## Hf<sub>5</sub>C<sub>4</sub>O (space group C2/m), P<sub>C</sub> center (site 1 of 2), 1 in 12
DFT (PBEsol) results
density of states within about 0.4 eV of the Fermi level: 0.224 states/eV per atom

## Ag<sub>5</sub>Al (space group Pmmn), v<sub>Ag</sub> (q = 0) center (site 1 of 3), 24-atom cell
DFT-LDA results
density of states within about 0.4 eV of the Fermi level: 0.310 states/eV per atom

## Cu3Al (space group I4/mmm)
AM05 results
density of states within about 0.4 eV of the Fermi level: 0.296 states/eV per atom

## NbVAl<sub>2</sub> (space group P4/mmm), Va<sub>V</sub> (q = 0) center, 32-atom cell
mBEEF results
density of states within about 0.4 eV of the Fermi level: 0.591 states/eV per atom

## Ba2CaTaO6 (space group C2/m)
optB88-vdW results
density of states within about 0.4 eV of the Fermi level: 0.793 states/eV per atom

## TiCoPdGa (space group I-4m2)
HISS results
density of states within about 0.4 eV of the Fermi level: 0.136 states/eV per atom

## Pt<sub>4</sub>SSe<sub>4</sub>Te<sub>3</sub> (space group Pm)
MVS results
density of states within about 0.4 eV of the Fermi level: 0.241 states/eV per atom

## TiAl<sub>7</sub> (space group P2/m), N<sub>i</sub> (q = 0) center, 32-atom cell
r2SCAN meta-GGA results
density of states within about 0.4 eV of the Fermi level: 0.445 states/eV per atom

## Hf2Ir (space group I4/mcm), Ag substituting for Ir, 25% Ag
rev-vdW-DF2 results
density of states within about 0.4 eV of the Fermi level: 1.096 states/eV per atom

## Ba<sub>6</sub>GaSb<sub>2</sub> (space group P-62m)
DFT-LDA results
density of states within about 0.4 eV of the Fermi level: 0.943 states/eV per atom

## Pt<sub>2</sub>Al<sub>3</sub> (space group P-3m1), Ga<sub>Al</sub> center (6-fold site), 1 in 27
r2SCAN meta-GGA results
density of states within about 0.4 eV of the Fermi level: 0.181 states/eV per atom

## CoNiGe<sub>4</sub> (space group Fmmm)
DFT-LDA results
density of states within about 0.4 eV of the Fermi level: 0.399 states/eV per atom

## CuS (space group F-43m)
LAK results
density of states within about 0.4 eV of the Fermi level: 0.771 states/eV per atom

## Ta<sub>2</sub>Co<sub>3</sub>Al<sub>3</sub> (space group P-4m2)
DFT (PBEsol) results
density of states within about 0.4 eV of the Fermi level: 1.006 states/eV per atom
spin polarisation near the Fermi level: -5.69 %
largest spin moment on one atom: 0.565 μB

## MnGa4 (space group R-3m), Fe substituting for Ga, 1 in 24
r2SCAN meta-GGA results
density of states within about 0.4 eV of the Fermi level: 0.295 states/eV per atom
spin polarisation near the Fermi level: -14.94 %
net spin moment of the cell: 2.667 μB
largest spin moment on one atom: 2.791 μB

## TaW<sub>5</sub>Mo<sub>6</sub> (space group Immm), W<sub>Mo</sub> (q = 0) center (next to 2 Ta and 6 W), 24-atom cell
r2SCAN meta-GGA results
density of states within about 0.4 eV of the Fermi level: 0.447 states/eV per atom